Calculations on a surface O atom (bonded to H and Si, and to Hf of the adsorbate; level with the adsorbate-free surface's top heavy atom) beside the adsorbed product of the step Hf-O-H* + LaCp3 → Hf-O-La(C5H5)2* + CpH (earlier: HfCl4 binds at O-H and loses Cl as HCl, then H2O replaces the grafted group's Cl with OH, releasing HCl (three times)) on SiO2(101) (α-cristobalite, single SiOH: 4.9 nm⁻²) (coverage 0.61 per nm²) with PBEsol ΔSCF on r²SCAN+rVV10 geometries (remark: its lab check passed, but had no case like this; the product may have lower forms) yield a core-level O 1s binding energy (from the vacuum level of the adsorbate-free surface, calibrated to one measured line) of 539.55 eV and a core-level O 1s binding-energy shift (relative to the substrate's own line) of 1.61 eV.